Computed values

We ran optB88-vdW on Si3CGe2 (#44) (at p = 6 GPa) and found that its density of states within about 0.2 eV of the Fermi energy is 0.082 states/eV per atom.

We ran DFT (PBEsol) on LaNiGa3 (#107) (+1.5% [001] uniaxial strain) and found that its density of states within about 0.2 eV of the Fermi energy is 0.506 states/eV per atom, its strain energy is 1.161 meV atom⁻¹ and its σ (uniaxial, tension positive) is 1.391 GPa.

We ran r²SCAN+D3(BJ) on Sr4PdCuZn2 (#187) (keeping the Ba4PdCuZn2 lattice) and found that its elastic constant C33 is 10.50 GPa, its elastic constant C44 is 2.28 GPa, its isotropic Poisson ratio (VRH) is 0.266, its aggregate compressional wave velocity VP is 2.168 km s⁻¹, its shear sound speed (polycrystalline) is 1.224 km s⁻¹ and its Debye temperature from elastic constants is 121.7 K.

When RbMg3CdP3 (#25) is calculated with r2SCAN meta-GGA, the bulk modulus B is 33 GPa.

When Cr3Se4 (#148) is calculated with rSCAN (remark: doubtful: the average over energy may be far from the value at the Fermi level itself, and can even change the other way), the density of states within about 0.4 eV of the Fermi energy is 0.701 states/eV per atom.

We ran r2SCAN meta-GGA on Mn7Ru (#139) and found that its magnetization M is 0.28 μB/atom.

We ran MACE-MPA-0 (machine-learned potential) on MnTeO3 (#14) (remark: not the ground state; doubtful: it relaxed to a cell whose proportions differ from the given one's by over 8%) and found that its mean atomic volume is 19.0 Å3/atom.

We ran r2SCAN meta-GGA on ZnGa2GeO6 (P-6m2) (on the lattice of ZnIn2GeO6) and found that its nearest-neighbor distance averaged over all atoms is 1.948 angstrom and its average of the 6 shortest interatomic distances from the Ga site is 2.186 angstrom.

When La4Cu4As3P (#44) (at p = 3 GPa) is calculated with mTASK, the density of states within about 0.4 eV of the Fermi energy is 0.515 states/eV per atom.

When PbZrSi2O7 (C2) (on the lattice of CaZrSi2O7) is calculated with DFT (PBEsol) (remark: doubtful), the direction-averaged hole mass mh (harmonic mean) is 1.869 m0.

We ran WC on chalcopyrite CdGeAs2 (#122) and found that its mean atomic volume is 25.6 Å3/atom.

We ran vdW-DF3-opt1 on C6H5NO3 (P21/m) (at 1 GPa) and found that its theoretical smallest direct gap is 2.810 eV.

When AuAg2Sn3 (P63/mmc) is calculated with DFT (PBEsol), the density of states within about 0.4 eV of the Fermi energy is 0.349 states/eV per atom.

We ran DFT (PBEsol) on TlPrCdSe3 (#63) and found that its magnetization M is 0.33 μB/atom.

When Pt3AuAs8 (#148) is calculated with r2SCAN meta-GGA, the mean atomic volume is 18.6 Å3/atom.

We ran vdW-DF-cx on FePd (#221) (remark: not the ground state) and found that its E_f is 0.11 eV per atom.